- BaHfN2(001)/MgGeP2(001) heterojunction: r²SCAN+rVV10 with HSE06 band edges valence band step from MgGeP2 to BaHfN2 -0.922 eV, conduction band step from MgGeP2 to BaHfN2 -0.865 eV